Simulation summary

Ga3BAs4 (space group Pmn21) was studied in DFT (r2SCAN), where its bulk modulus equals 84 GPa.